Task: estimate the hybrid DFT (HSE06) result for the (10-10) surface of Hf6GaBi2 (P-62m) (6.6 Å film).
Answer: work function 3.90 eV